DFT results

Crystal & Space group & Case & Functional & Remark & Top optical phonon [cm-1] & experiment \\
\hline
YZrGe (yttrium zirconium germanide) & P4/nmm & - & PET-OMat-S (machine-learned potential) & without LO-TO splitting & 226 & - \\
W2RuN (tungsten ruthenium nitride) & P-6m2 & - & PBEsol & without LO-TO splitting & 524 & - \\
PbNb2O6 & C2/m & -3% biaxial strain in the (001) plane & PBEsol & without LO-TO splitting & 822 & - \\
AgZn2InSe4 (silver zinc indium selenide) & I-42m & -3% biaxial strain parallel to (001) & PET-OMat-S+D3(BJ) (machine-learned potential) & without LO-TO splitting & 225 & - \\
Hg3ZnSeTe3 & Pmm2 & +2.4% biaxial strain in the (001) plane & GAM & without LO-TO splitting & 139 & - \\
V5RhSi2 (vanadium rhodium silicide) & P-4m2 & - & PBEsol & without LO-TO splitting & 390 & - \\
zinc-blende AlP & F-43m & +3% biaxial strain in the (111) plane & PBEsol & without LO-TO splitting & 422 & unstrained AlP (F-43m): zone-centre TO phonon = 13.2 THz \\
YNiP2 (yttrium nickel phosphide) & I-4m2 & - & HSE06 & without LO-TO splitting & 401 & - \\